formula  system  theory  remark  filled Kohn-Sham defect level relative to the conduction band minimum (charge 0) [eV]
oxygen vacancy (V_O) in low-density amorphous InGaZnO4 (ρ = 5.24 g/cm³)  mean over sites  HISS  a learned potential made the glass; leaves out levels buried in the valence band, so may be too shallow  -2.25